| Compound | Space group | System | Functional | Remark | Result |
|---|---|---|---|---|---|
| vacancy-compensated Nd-doped Pca2₁ ZrO₂, Nd on 6.25% of cation sites and vacancies on 1.56% of O sites | - | unstressed, disorder represented by a single Zr₃₀Nd₂O₆₃ quasirandom cell | HSE06 | not checked against measurements | lattice constant a 5.294 Å; lattice constant b 5.082 Å; lattice constant c 5.122 Å |
| nickel solute at the Σ9 (114)[11̄0] coincidence-site-lattice symmetric tilt boundary in bcc tungsten | - | 0.85 nm² per solute atom | r²SCAN | not checked against measurements | free-surface segregation energy from a substitutional site in bulk W (negative if bound) (solute at its most stable site on either fracture surface) -2.18 eV |
| a-SiO₂ with 4.1 F/nm² | - | ligand transfer F* + AlCl(CH3)2 → CH3* + AlFCl(CH3), which hands CH3 to a top Si atom (originally bonded to 3 O and 1 F), lateral cell area of 1.45 nm² | transition-state theory on RPBE//r²SCAN+rVV10 | r2SCAN+rVV10 missed its lab check on barriers; a higher saddle may lie on the way; one patch of a glass that a learned potential made | log10 of the rate of crossing the barrier in s⁻¹ (from the gas at 1 Torr, per free site, 150 °C) -17.4; log10 of the rate of crossing the barrier in s⁻¹ (from the gas at 1 Torr, per free site, 250 °C) -14.2; log10 of the rate of crossing the barrier in s⁻¹ (from the gas at 1 Torr, per free site, 350 °C) -12.1 |
| amorphous In-Ga-Zn oxide (In:Ga:Zn = 5:1:6) | - | In atom (bonded to 6 O; 2.65 Å from the defect) at interstitial H (charge -1; as H on metal; nearest metals Zn at 1.7 Å, Zn at 1.8 Å, In at 2.6 Å, In at 2.9 Å and Ga at 3.0 Å) | r²SCAN | such values missed their lab check, which had only other elements; a learned potential made the glass; usually not the lowest form at this charge | quadrupole coupling C_Q of ¹¹⁵In 269 MHz; field-gradient asymmetry η 0.67 |
| intermediate in the aqueous oxidation of the Si-H bond of Si(SiH3)3-H (a cluster model of silicon) by ClO⁻ | - | 3 further explicit waters, etchant at 1 mol/L, multistep oxidation; at this point: adduct | ωB97M-V/SMD//B3LYP-D4 | - | Si-H Wiberg bond order (bond to the leaving group) 0.89; intrinsic atomic orbital charge on the central Si 0.32 e; intrinsic atomic orbital charge on the leaving H -0.15 e; Si-O Wiberg bond order (new bond) 0.33 |
| aqueous oxidation of the Si-Si bond of SiH2(OH)-SiH2PH2 (a cluster model of phosphorus-doped silicon) by HO2⁻ | - | 3 additional explicit water molecules, 1 M etchant, stepwise oxidation | DLPNO-CCSD(T)/CBS//B3LYP-D4 plus ωB97M-V/SMD solvation | this method missed its lab check | Gibbs energy of the reactant complex relative to the separated reactants (25 °C) -14.4 kJ/mol; Gibbs energy of the first transition state relative to the separated reactants (Si-O forms, 25 °C) 22.5 kJ/mol; Gibbs energy of the intermediate relative to the separated reactants (adduct, 25 °C) -2.2 kJ/mol; Gibbs energy of the second transition state relative to the separated reactants (Si-O forms, Si-Si breaks, O-O breaks and H transfer, 25 °C) 5.2 kJ/mol; Gibbs energy of the product complex relative to the separated reactants (25 °C) -552.8 kJ/mol |
| rupture of the silicon–oxygen bond of the low-k organosilicate model compound Si(CH₃)₂(OH)-OH by HF in an aqueous medium | - | 3 extra explicit H2O, [etchant] = 1 M, associative pathway | DLPNO-CCSD(T)/CBS//B3LYP-D4 plus ωB97M-V/SMD solvation | this method missed its lab check; in ωB97M-V/SMD it lies below a neighboring minimum, so is no barrier from that side | Gibbs energy of the second transition state relative to the separated reactants (Si-O breaks and 2 H transfers, 25 °C) 87.7 kJ/mol |
| (1̄11)-oriented monoclinic HfO₂ after surface hydroxylation (2.3 × 10¹⁴ terminal and 2.3 × 10¹⁴ bridging OH groups/cm²) | - | surface O atom (bonded to 3 Hf, and to Mo of the adsorbate; 1.3 Å below the adsorbate-free surface's top heavy atom) beside the adsorbed product of the step O-H* + Mo(NtBu)2(NMe2)2 → O-Mo(NtBu)2(NMe2)* + HNMe2, surface concentration Γ = 0.76 nm⁻² | HSE06 ΔSCF on r²SCAN+rVV10 geometries | its lab check passed, but had no case like this; the product may have lower forms | core-level O 1s binding energy (from the vacuum level of the adsorbate-free surface, calibrated to one measured line) 535.09 eV; core-level O 1s binding-energy shift (relative to the substrate's own line) -0.11 eV |
| gas-phase dissociative electron attachment e⁻ + InHMe → InH + CH3⁻ | - | - | B2GP-PLYP-D3(BJ)//ωB97X-D3(BJ) | not checked against measurements | thermochemical threshold energy at 0 K 1.10 eV |
| Mo₃Al | Pm3̄n | randomly distributed Mo vacancies, defect-to-lattice-site ratio 3.1:100, corresponding to 4% of the molybdenum positions | r²SCAN on PBEsol geometries | - | density of states at the Fermi level 0.42 states/(eV atom) |
| 4H-carborundum | P6₃mc | B interstitial defect (Bᵢ), 4H, q = +3 | r²SCAN | - | on-site force constant of B (softest direction) 11.2 eV/Å²; on-site force constant of B (intermediate direction) 11.2 eV/Å²; on-site force constant of B (stiffest direction) 12.1 eV/Å² |
| gas-phase dissociative electron attachment e⁻ + P(OMe)3 → P(OMe)2 + OCH3⁻ | - | - | CCSD(T)//ωB97X-D3(BJ) | not checked against measurements | thermochemical threshold energy at 0 K 2.48 eV |
| the gas-phase reaction Te(NEt2)2 → TeH(NEt2) + EtN=CHMe | - | - | CCSD(T)//PBE0-D3(BJ) | not checked against measurements | reaction enthalpy at 298 K 48.5 kJ/mol |
| Al₈Mo₃ | C2/m | Cl on the Al site, the 4i Al site whose nearest neighbor is Al at 2.65 Å, cell with β = 101° | r²SCAN | not checked against measurements | formation energy relative to that of Cl's most stable site (extreme Al-rich limit, where a native defect costs no energy) 3.18 eV; formation energy relative to that of Cl's most stable site (extreme Mo-rich limit, where a native defect costs no energy) 0.66 eV; formation energy relative to that of Cl's most stable site (chemical potentials midway between their two extremes) 1.28 eV |
| H-transfer step from adsorbed CH₃C(C)OH to the Ru(0001) surface, CH₃C(C)OH* → CH₃C(C)O* + H* | - | - | rev-vdW-DF2 | not checked against measurements | reaction energy (each species adsorbed separately) -0.20 eV |
| gaseous Ni(OAc)2 | - | name: bis(acetato)nickel | r²SCAN-D4//ωB97X-D3(BJ) | not checked against measurements; a ground state's spin is unsure | vertical ionization energy 9.31 eV; adiabatic ionization energy 8.24 eV; vertical electron affinity 0.66 eV; adiabatic electron affinity 1.41 eV |
| In-Ga-Zn oxide (amorphous, 10:1:1 metal atomic ratio) | - | In atom (neighbours O at 2.04, 2.17, 2.26, 2.28 and 2.29 Å; nearest metal In at 2.99 Å; 2.83 Å from the defect) at an O vacancy holding one H (charge 0; as H on metal; the missing O was bonded to 4 In; nearest metals In at 1.9 Å, In at 2.3 Å, Zn at 2.6 Å, In at 2.8 Å and In at 2.9 Å) | HSE06 on r²SCAN geometries | not checked against measurements; a learned potential made the glass; it may ionize in a larger cell; this method's Ga and In couplings were 30 to 70% too small in two measured radicals; the isotropic part lacks core polarization; this form is never the stable one in HSE06 | isotropic ¹¹⁵In hyperfine coupling 1470 MHz; principal ¹¹⁵In hyperfine value (smallest in size) 1420 MHz; principal ¹¹⁵In hyperfine value (middle in size) 1423 MHz; principal ¹¹⁵In hyperfine value (largest in size) 1565 MHz |
| Pt(CH₂CHCH₂)₂ + H₂ → PtH₂(CH₂CHCH₂)₂ (gas phase, oxidative addition) | - | - | ωB97X-D3(BJ) | - | Hirshfeld charge on the Pt in the first reactant 0.27 e; H-H distance (reacting bond in the second reactant) 0.76 Å; H-H Mayer bond order (reacting bond in the second reactant) 1.00 |
| Y in place of Hf at the 180° domain wall on (010) in polar orthorhombic (Pca21) Hf0.5Zr0.5O2 | - | with the tetragonal pattern reversed and the polar layers in register, which is locally Pbca, cations ordered in planes that alternate along c, at +1% biaxial strain across the polar axis, charge -1, defect at (0, 0, 0) of the non-polar parent's cell, one defect per 53 Å² of wall | r²SCAN on r²SCAN+rVV10 geometries | not checked against measurements; uncorrected for its images' field, which can attract the wall | binding energy to the wall (positive if they attract) 0.054 eV; size of its energy difference between the two domains 0.000 eV |
| a-Si₃N₄ with an areal density of 4.3 per nm² for NH₂ and 4.3 per nm² for NH | - | reaction N-H* + Ru(EtCp)2 → N-Ru(EtCp)* + EtCpH (Ru(EtCp)2 = bis(ethylcyclopentadienyl)ruthenium) at a full inhibitor layer of butyltrihydroxysilane (bound by Si(nBu)(OH)3 + NH2* → SiC4H11O3* + NH3; 3.4 per nm²), less one molecule per cell,, lateral cell area 1.16 nm², under 10 Pa of gas | transition-state theory on optB88-vdW//r²SCAN+rVV10 | not checked against measurements; an unconfirmed saddle; its edge-sharing tetrahedra may be unusually reactive; one patch of a glass that a learned potential made; the reference layer relaxed to a lower form; the slab has a lower form; with estimated vibrations | log10 of the rate constant of the reaction from the adsorbed state in s⁻¹ (250 °C) -20.3 |
| single W atom on freestanding 1H-WSe₂ monolayer with two adjacent Se column vacancies (four Se atoms missing) | - | - | HSE06+rVV10 on r²SCAN+rVV10 geometries | not checked against measurements; leaving the opening costs more | barrier to pass through the sheet from where it lands 1.07 eV |
| H-covered Si₀.₅Ge₀.₅(100) surface (2×1, 1 H on each dimer atom) | - | etch step (*GeH)(*Si)2SiF + HF(g) + H2O(g) → (*Si)2SiF2 + *GeH2 + H2O(g) (HF breaking the Si-Ge dimer bond, with H2O as the proton's relay), Si site, nearest neighbors before the step: F 1.62 Å, Si 2.35 Å, Si 2.36 Å, Ge 2.46 Å, bond broken: 2.46 Å, cell area: 1.22 nm² | rev-vdW-DF2//r²SCAN+rVV10 | not checked against measurements; one random arrangement of the alloy | co-adsorption energy of both molecules before reaction (negative if bound) -0.79 eV; reaction energy (from the separated reactants to the separated products) -1.35 eV; reaction energy (from the separated reactants to the adsorbed products, before desorption) -1.53 eV; desorption energy of the gaseous product 0.19 eV |
| abstraction reaction WO₂Cl₂ + H → WO₂Cl + HCl in the gas phase | - | - | transition-state theory with Eckart tunneling on r²SCAN-D4//ωB97X-D3(BJ) | not checked against measurements; strong spin-orbit coupling is left out | log10 of the rate constant in cm³ molecule⁻¹ s⁻¹ (100 °C, high-pressure limit) -12.4; log10 of the rate constant in cm³ molecule⁻¹ s⁻¹ (200 °C, high-pressure limit) -12.0; log10 of the rate constant in cm³ molecule⁻¹ s⁻¹ (300 °C, high-pressure limit) -11.7; log10 of the rate constant in cm³ molecule⁻¹ s⁻¹ (400 °C, high-pressure limit) -11.5 |
| Y–Sc co-doped polar o-phase Hf₀.₅Zr₀.₅O₂ (Pca2_1) with Y on 6.25% and Sc on 6.25% of cation sites, compensated by vacancies on 3.12% of O sites | - | σ = 0, Hf₁₄Zr₁₄Y₂Sc₂O₆₂ SQS (one configuration), monodomain, direction 1 = longest axis, direction 3 = +P defined from the fluorite structure | HSE06 | not checked against measurements; the polar phase is strongly distorted | piezoelectric constant d31 18.9 pm/V; piezoelectric constant d32 -9.3 pm/V; piezoelectric constant d15 4.6 pm/V; piezoelectric constant d24 12.3 pm/V |
| TaN | P-6m2 | randomly placed N vacancies, 5.9 per 100 lattice sites, or 12% of the N sites | PBEsol | - | density of states at the Fermi level 0.21 states/(eV atom) |
| the gas-phase reaction BEtCl2 → BHCl2 + C2H4 | - | - | PBE0-D3(BJ) | - | magnitude of the transition state's imaginary frequency 344 cm-1; C-H distance in the transition state (breaking bond) 1.833 Å; B-C distance in the transition state (breaking bond) 1.815 Å; B-H distance in the transition state (forming bond) 1.223 Å |
| missing O atom with F added, near the boundary of amorphous Al₂O₃ on amorphous InGaZn₄O₇ | - | 0.1 angstroms inside the Al₂O₃ (amorphous) from interface 1 | HSE06 | one site in one model; not checked against measurements | binding energy (positive if bound) relative to a free F atom (charge +1 before and after) 6.51 eV |
| amorphous InGaZnO4 | - | In atom (bonded to 5 O; 3.43 Å from the defect) at interstitial H (charge +1; as a hydroxyl; nearest metals Zn at 2.3 Å, Ga at 2.5 Å, Zn at 2.6 Å, Ga at 2.7 Å and Zn at 3.4 Å) | r²SCAN | such values missed their lab check, which had only other elements; a learned potential made the glass | quadrupole coupling C_Q of ¹¹⁵In 311 MHz; field-gradient asymmetry η 0.15 |
| a free-standing (111) film of 5 cation layers cut from polar orthorhombic (Pca21) ZrO2 | - | polar axis c, 1×2 cell, with 3 × (F⁻ added on the positive face and O replaced by F on the negative face) per 92 Å² cell | r²SCAN+rVV10 | not checked against measurements; includes the effect of the field from its faces' net charge | excess energy per surface area (mean of both faces, relative to the crystal and free HF and H2O at 0 K) 0.777 J/m²; energy relative to the bulk monoclinic (P21/c) phase and free HF and H2O at 0 K 256.6 meV per cation; energy change from the bare film (per pair of charges put on the faces, taking up HF and giving off H2O, negative if favorable) -3.092 eV |
| rhodium aluminide (RhAl) | Pm3̄m | freestanding 1.05 nm (110) film, 5 atomic layers thick, [11̄0] transport direction, T = 300 K | PBEsol on rescaled r²SCAN geometries | not checked against measurements | ballistic conductance per width (Fermi level shifted by -0.2 eV) 6.25 G₀/nm; ballistic conductance per width (Fermi level shifted by -0.1 eV) 5.66 G₀/nm; ballistic conductance per width (Fermi level shifted by +0.1 eV) 5.35 G₀/nm; ballistic conductance per width (Fermi level shifted by +0.2 eV) 6.16 G₀/nm |
| aluminium (Al) | Fm3̄m | hydrostatic tensile loading | r²SCAN | - | distance between the Al-Al neighbours that the load stretches most (at 10% mean linear strain) 3.102 Å; distance between the Al-Al neighbours that the load stretches most (at 12% mean linear strain) 3.158 Å; distance between the Al-Al neighbours that the load stretches most (at 14% mean linear strain) 3.215 Å; distance between the Al-Al neighbours that the load stretches most (at 16% mean linear strain) 3.271 Å |
| the gas-phase dissociative ionization e⁻ + SbFCl2 → SbCl2⁺ + F + 2 e⁻ | - | - | r²SCAN-D4//ωB97X-D3(BJ) | not checked against measurements | thermochemical threshold energy at 0 K 12.97 eV |